First-principles data

With HSE06+D3(BJ), we obtain for Zr₂SSe₂Te (P3m1) (remark: without LO-TO splitting) a highest optical phonon frequency at Γ of 324 1/cm. Calculations on TaNbGe (Fmmm) with SevenNet-l3i5 (machine-learned potential) (remark: without LO-TO splitting) yield a highest optical phonon frequency at Γ of 273 1/cm.